DFT results

With r2SCAN + transition-state theory with r2SCAN vibrations, we obtain for NiSi [Pnma] (stoichiometric crystal) (remark: this method missed its lab check on diffusion in compounds; a lower path may exist) an activation volume for net-transport (non-tracer) diffusion of whole formula units along the a axis of 0.69 atomic volumes.